First-principles data

r²SCAN+rVV10 gives orthorhombic silicon diarsenide (T = 300 K) a lattice thermal conductivity of 17 W/(m K), an isotopically pure lattice thermal conductivity of 17 W/(m K), a lattice thermal conductivity in 100 nm grains of 8.3 W/(m K), a lattice thermal diffusivity of 11 mm²/s, an isochoric heat capacity of 1.58 MJ/(m³ K) and a heat capacity weighted anharmonic linewidth percent of frequency of 0.42.

r²SCAN+U predicts that inverse spinel nickel(II) aluminate (P4122) (T = 600 K) has a lattice thermal conductivity (a) of 14 W/(m K), a lattice thermal conductivity (b) of 14 W/(m K) and a lattice thermal conductivity (c) of 16 W/(m K).

r²SCAN predicts that Dy3CuSnSe7 (P63) (T = 300 K) has a lattice thermal conductivity (a) of 0.58 W/(m K), a lattice thermal conductivity (b) of 0.58 W/(m K) and a lattice thermal conductivity (c) of 0.72 W/(m K).

r²SCAN predicts that Y6IrO12 (R-3) (at 300 K) has a lattice thermal conductivity (a) of 5.0 W/(m K), a lattice thermal conductivity (b) of 5.0 W/(m K) and a lattice thermal conductivity (c) of 6.4 W/(m K).

r²SCAN+U gives MgMnGe2O6 (C2/c) (at 600 K) a lattice thermal conductivity (a) of 3.6 W/(m K), a lattice thermal conductivity (b) of 3.5 W/(m K) and a lattice thermal conductivity (c) of 5.0 W/(m K).

r²SCAN predicts that KCuHfSe2S (Cmcm) (T = 300 K) has a lattice thermal conductivity (a) of 3.2 W/(m K), a lattice thermal conductivity (b) of 0.62 W/(m K) and a lattice thermal conductivity (c) of 3.0 W/(m K).

r²SCAN+U gives MgNi2AsO6 (P1) (T = 300 K) a lattice thermal conductivity of 15 W/(m K), an isotopically pure lattice thermal conductivity of 16 W/(m K), a lattice thermal conductivity in 100 nm grains of 8.8 W/(m K), a lattice thermal diffusivity of 4.9 mm²/s, an isochoric heat capacity of 3.12 MJ/(m³ K) and a heat capacity weighted anharmonic linewidth percent of frequency of 1.2.

r²SCAN+rVV10 predicts that BiSiSe3 (R-3) (at 600 K) has a lattice thermal conductivity (a) of 1.7 W/(m K) and a lattice thermal conductivity (b) of 1.7 W/(m K).